Calculations on one Nb adatom at the A step of Pt(111), the step with a square microfacet with r2SCAN+rVV10 (remark: this method missed its lab check on barriers; the adatom is metastable, as it's lower once it enters or rearranges the surface; the slab's magnetism may be an artefact) yield a hop barrier on the terrace at the top of the step of 0.116 eV, an Ehrlich–Schwöbel barrier via hopping (saddle-point energy at the step minus that on the terrace) of 0.935 eV and an E_ES (exchange), descent saddle relative to terrace saddle of -0.227 eV. Calculations on a single Sb adatom at a close-packed step of Al(100) with DFT-PBEsol (remark: the same calculation in r2SCAN+rVV10 missed its lab check on barriers) yield a hop barrier on the terrace at the top of the step of 0.655 eV, an E_a for hopping along the step foot of 0.383 eV, a step-edge crossing barrier for a downward hop, referenced to the adatom at the upper edge of 0.895 eV, an Ehrlich–Schwöbel barrier via hopping (saddle-point energy at the step minus that on the terrace) of 0.238 eV, an activation energy for step descent via the exchange mechanism, starting at the upper edge of 1.059 eV and an E_ES (exchange), descent saddle relative to terrace saddle of 0.402 eV.